Within RPBE//r2SCAN+rVV10, the reaction O-SiH(NMe2)2* + H2O → O-SiH(NMe2)(OH)* + HNMe2 (co-reactant's ligand exchange; following O-H* + SiH(NMe2)3 → O-SiH(NMe2)2* + HNMe2; the grafted Si is bonded to one O of the surface) on hydroxylated m-HfO₂(1̄11) with 2.3 terminal and 2.3 bridging OH per nm² (cell area 1.31 nm²) (remark: not checked against measurements; includes a rearrangement after desorption; the by-product is still bonded) is found to have a desorption energy of the gaseous product of -1.06 eV.
Within r2SCAN-D4//ωB97X-D3(BJ), the gas-phase protolysis Mo(CH2CHCH2)4 + HCl → Mo(CH2CHCH2)3Cl + CH3CHCH2 (remark: the same calculation in ωB97M-V missed its lab check on transition metals' reaction enthalpies) is found to have a reaction enthalpy at 298 K of -70.3 kJ/mol.
Within optB88-vdW//rev-vdW-DF2, the reaction C6H6* → cyclo[CCHCHCHCHCH]* + H* on Rh(100) (remark: not checked against measurements) is found to have a reaction energy (each species adsorbed separately) of 0.97 eV.
interstitial nitrogen near the interface between Si₄O₅N₂ and Si(001) (EF at the VBM of Si, vs. N₂ molecules, 1.5 Å into the Si from interface 2, bonded to 3 Si (charge +1) and 2 Si (charge -1)) was studied in HSE06 (remark: one site in one model; includes a wider rearrangement of the stack; the defect moves or rebonds away from this site; not checked against measurements), where its formation energy (charge +1) equals -0.59 eV.
Within r²SCAN, cubic Ru (Fm3̄m, no. 225) ((111)[112̄] shear loading, all other σij = 0) (remark: past the first instability in r2SCAN) is found to have a shortest Ru-Ru distance (among the unstrained crystal's neighbours, at the highest stress) of 2.62 Å and a longest Ru-Ru distance (among the unstrained crystal's neighbours, at the highest stress) of 2.97 Å.
Within r2SCAN+rVV10, rocksalt-structured GaN with 16.7% of its cation sites taken by Ca and 8.33% by Nb (unstressed, disorder represented by a single Ga₃₆Ca₈Nb₄N₄₈ quasirandom cell) is found to have a mean Bader charge of Ga of 1.65 e, a mean Bader charge of Nb of 2.44 e, a mean Bader charge of Ca of 1.47 e and a mean Bader charge of N of -1.69 e.
Within RPBE, interstitial N at the Σ5 (310)[001] symmetric tilt grain boundary in L12 Al3Sc (one solute atom per 1.06 nm²) (remark: not checked against measurements) is found to have a Rice-Wang change in the work of separation per solute atom (negative if embrittling) (solute at its most stable site on either fracture surface) of -0.38 eV.
gaseous Co(CO)2(NO)(NMe3) (name: dicarbonyl(nitrosyl)(trimethylamine)cobalt) was studied in ωB97X-D3(BJ), where its Co-C distance (center to ligand) equals 1.834 Å, its shortest Co-N distance (center to ligand) equals 1.715 Å, its longest Co-N distance (center to ligand) equals 2.134 Å, its C-Co-C angle equals 103 degrees, its smallest C-Co-N angle equals 101 degrees and its largest C-Co-N angle equals 120 degrees.
Within r2SCAN molecular dynamics, one impact of a neutral 50 eV Ar atom on amorphous SiO2 with 1.4 free OH per nm² (incident along the normal, aimed at a point 0.1 Å from the highest Si atom, on a line that passes 1.28 Å from O at the top and 1.96 Å from H 0.1 Å above the top, slab at 0 K, depths below the host's highest atom, negative above it) (remark: one trajectory, not a mean; a learned potential made the glass) is found to have a kinetic energy of the slab (at 32.6 fs) of 31.64 eV, a kinetic energy of the slab (at 49.2 fs) of 23.82 eV, a kinetic energy of the slab (at 64.8 fs) of 21.66 eV, a kinetic energy of the slab (at 79.8 fs) of 17.28 eV, a kinetic energy of the slab (at 121.1 fs) of 13.11 eV and a kinetic energy of the slab (at 365.2 fs) of 10.30 eV.
The point defect Cr_Ti in anatase TiO₂ (I4₁/amd, no. 141) (charge +1, spin 1/2, about Cs symmetry, nucleus: O with 1 Cr at 1.78 Å and 2 Ti at 2.02 to 2.03 Å, 1.78 Å from the atom with the most spin) was studied in PBEsol on HSE06 geometries, where its isotropic ¹⁷O hyperfine coupling a equals 2.70 MHz, its axial ¹⁷O hyperfine coupling b (A∥ = a + 2b) equals -6.36 MHz, its quadrupole coupling eQVzz/h of ¹⁷O equals -1.56 MHz and its net spin on the atom (in its Voronoi cell) equals -0.007 electrons.
the decomposition of Al(CH3)2(Cp)* into Al(CH₃)₂* and (Cp)* on Al/Rh-terminated RhAl(110) was studied in harmonic transition-state theory on r2SCAN+rVV10//rev-vdW-DF2 (remark: the same calculation in rev-vdW-DF2 missed its lab check on barriers; an adsorbate's ring lies on the surface, and has nearly left its metal; only an estimate, as no saddle converged), where its log10 of the forward rate constant in s⁻¹ (200 °C) equals 9.3, its log10 of the forward rate constant in s⁻¹ (300 °C) equals 10.1 and its log10 of the forward rate constant in s⁻¹ (400 °C) equals 10.7.
Within r²SCAN, an O atom (bonded to 2 In and 2 Zn; 3.64 Å from the defect) (the lower in shift of 2 such) at an O vacancy with one H 3.2 Å away (charge -1; as H on metal; the missing O was bonded to 1 In, 1 Ga and 1 Zn; the metals nearest to the vacant site are In at 1.7 Å, In at 2.0 Å, In at 2.3 Å, Zn at 2.3 Å and Zn at 3.7 Å) in amorphous phase of In-Ga-Zn-O with 5:1:6 cation stoichiometry (remark: not checked against measurements; a learned potential made the glass; the structure isn't a minimum in HSE06; metals trap two of the electrons, and in HSE06 such forms are almost never as stable as charge +1; without the cell's charged background, about 0.2 eV higher per unit of positive charge; with the core hole its sign may differ) is found to have an initial-state O 1s binding-energy shift (relative to its element's mean in the defect-free film) of 0.17 eV and an initial-state O 1s binding-energy shift (relative to the same atom without the defect) of -0.01 eV.
Within PBEsol with a finer k-mesh on r2SCAN+rVV10 geometries, a shorted capacitor of polar (Pca21) ZrO2 (001) between Mo(110) electrodes (8 cation planes thick, bcc Mo strained to fit the film, abrupt single-domain model, polarization counted from cubic fluorite, with 1/2 N added for each outermost cation at its top interface, polarized away from the top interface) (remark: the same calculation in HSE06 missed its lab check) is found to have an electron barrier (interface that the polarization points away from) of 1.27 eV, an electron barrier (interface that the polarization points toward) of 1.24 eV, a hole barrier (interface that the polarization points away from) of 2.59 eV and a hole barrier (interface that the polarization points toward) of 2.62 eV.
Within transition-state theory on r2SCAN+rVV10, the reaction Hf-O + H2 → Hf-H + H-O of one molecule with one Hf-O bond in HfAl₂O₅ in non-crystalline form (for one 2 Å Hf–O linkage taken as typical, its attacked Hf having 7 bonds to O and its outgoing O having 1 to Al and 2 to Hf, at 103° and 121° to the linkage) (remark: not checked against measurements; a learned potential made the glass; may be several orders of magnitude too high; the search is unsure in glasses with a metal; the attacked bond doesn't fully break; no tunnelling or back reaction) is found to have a log10 of the rate per bond in s⁻¹ (in equilibrium with the gas at 1 bar, 25 °C) of -32.6.
a freestanding 6-cation-layer (100) slab cleaved from bulk C2/m β-Ga₂O₃ (1 indium in place of gallium per 35 Å² cell, second cation layer, clean surfaces, 2×1, Miller indices from a 12.2×3.0×5.8 Å cell) was studied in LDA on r2SCAN+rVV10 geometries (remark: the same calculation in r2SCAN+rVV10 missed its lab check), where its segregation energy from the film's middle (negative if favorable) equals -0.063 eV per In.
the gas-phase silylation reaction Zr(N(CH₃)₂)4 + SiH₄ → Zr(N(CH₃)₂)3(SiH₃) + HN(CH₃)₂ was studied in transition-state theory with Eckart tunneling on PBE0-D3(BJ)//ωB97X-D3(BJ) (remark: not checked against measurements), where its log10 of the rate constant in cm³ molecule⁻¹ s⁻¹ (100 °C, high-pressure limit) equals -25.3, its log10 of the rate constant in cm³ molecule⁻¹ s⁻¹ (200 °C, high-pressure limit) equals -22.7, its log10 of the rate constant in cm³ molecule⁻¹ s⁻¹ (300 °C, high-pressure limit) equals -20.9 and its log10 of the rate constant in cm³ molecule⁻¹ s⁻¹ (400 °C, high-pressure limit) equals -19.6.
Within HSE06, the (O_As + Te_As) complex in GaAs (charge +1, spin 1/2, about C1 symmetry, nucleus: Te with 4 Ga at 2.67 to 2.74 Å, part of the defect, 4.58 Å from the atom with the most spin) (remark: this charge is never the stable one) is found to have a net spin on the atom (in its Voronoi cell) of 0.009 electrons, a net p spin on the atom (in its PAW sphere) of 0.004 electrons and a net d spin on the atom (in its PAW sphere) of 0.001 electrons.
The ligand transfer F* + Ga(NMe2)3 → NMe2* + GaF(NMe2)2, which hands NMe2 to a top Zr atom (originally bonded to 6 F) on (100)-oriented β-ZrF₄ surface (1.54 nm² supercell) was studied in r2SCAN+rVV10 (remark: not checked against measurements), where its energy of the most strongly bound state found (relative to the separated reactants) equals -2.56 eV and its reaction energy (from the most strongly bound state found to the separated products) equals 2.45 eV.
Within LC-ωPBE-D3(BJ)/SMD//B3LYP-D4, the aqueous cleavage of the Si-O bond of Si(OH)3-OSO2OH (a cluster model of SiO2 in sulfuric acid) by H3PO4 with H3O⁺ (3 further explicit waters, etchant at 1 mol/L, its parts already together, an alternative to the lowest path found, associative path) (remark: this method missed its lab check) is found to have a Gibbs energy barrier at 25 °C (largest rise from the reactants or any minimum reached first) of 45.7 kJ/mol.
A Zn atom (neighbours O at 1.80, 1.86 and 2.05 Å; nearest metal Zn at 3.01 Å; 2.32 Å from the defect) at an O vacancy (charge +2; the missing O was bonded to 1 In and 3 Zn; nearest metals Zn at 2.3 Å, Zn at 2.3 Å, Zn at 2.5 Å, In at 2.5 Å and Zn at 3.1 Å) in non-crystalline In-Zn oxide of metal composition In:Zn = 1:3 was studied in HSE06 on r2SCAN geometries (remark: such values missed their lab check; a learned potential made the glass; includes a lasting rearrangement of the glass; the sign means little, as η is near 1), where its quadrupole coupling C_Q of ⁶⁷Zn equals -51.0 MHz and its field-gradient asymmetry η equals 0.99.
Within r2SCAN+rVV10, the etch step *Zr + *OH + HF(g) + HF(g) → *Zr-F + HF(g) + H2O(g) (HF turning OH into H2O, with a second HF as the proton's relay) on hydroxylated monoclinic ZrO2(-111), with 2.3 terminal OH, 2.3 bridging OH and 2.3 H2O per nm² (1.33 nm² cell) (remark: the saddle covers only a later part of the step) is found to have a zero-point correction to the activation barrier (from the start of the path) of -0.01 eV and a zero-point correction to the transition-state energy (relative to the separated reactants) of 0.18 eV.
Within HSE06-D3(BJ)//r2SCAN+rVV10, the etch step ClF3(g) → ClF (near the surface, with no covalent bond to it) + F (on 1 Ge) + F (on 1 Si) (ClF3 breaking its Cl-F bond) on bare Si0.5Ge0.5(100), with buckled dimers (p(2×2)) (1.22 nm² cell) (remark: not checked against measurements; a lower product lies off this path; one random arrangement of the alloy) is found to have a reaction energy (from the separated reactants to the product) of -6.78 eV.
Within BEEF-vdW on rev-vdW-DF2 geometries, an ordered monolayer of the phosphonic acid C6H2F5O3P (R-PO(OH)2 → RPO3H* + ½ H2, R = pentafluorophenyl) on bare (111)-oriented silver surface (remark: this kind of calculation missed its lab check) is found to have a packing density with the lowest energy per molecule (out of 2.78, 3.47 and 3.97) of 3.97 molecules/nm².
Within r2SCAN molecular dynamics, a recoiling Al atom in Al2O3 (corundum structure, bonded to 6 O, 190-atom cell at 0 K, kicked along [0.22 -0.47 0.25 1], 41° from pointing at a bonded neighbour, on a line that passes 0.7 Å from the Al atom 2.6 Å ahead) (remark: this method missed its lab check in oxides; not every stronger kick left damage; from the kinematics of one head-on collision with a free atom) is found to have a minimum Xe ion energy to give the threshold recoil (for any lasting damage) of 66.1 eV and a minimum electron energy to give the threshold recoil (for any lasting damage) of 344 keV.